Calculated properties

WS₂ (4 layers, AbA BcB CaC BcB from bottom to top), stacking sequence read from the bottom up, capital letters denote anions | LDA (remark: not checked against measurements) | vdW gap d_vdW between layers 1 and 2 from the bottom (atomic plane to atomic plane) 2.936 Å | vdW gap d_vdW between layers 2 and 3 from the bottom (atomic plane to atomic plane) 2.940 Å | vdW gap d_vdW between layers 3 and 4 from the bottom (atomic plane to atomic plane) 2.936 Å
a 5-layer stack of MoS2 in AbA CaC BcB CaC AbA stacking, sites lettered from the bottom, anions in capitals | optB86b-vdW (remark: not checked against measurements) | vdW gap d_vdW between layers 1 and 2 from the bottom (atomic plane to atomic plane) 3.035 Å | vdW gap d_vdW between layers 2 and 3 from the bottom (atomic plane to atomic plane) 3.035 Å | vdW gap d_vdW between layers 3 and 4 from the bottom (atomic plane to atomic plane) 3.035 Å | vdW gap d_vdW between layers 4 and 5 from the bottom (atomic plane to atomic plane) 3.035 Å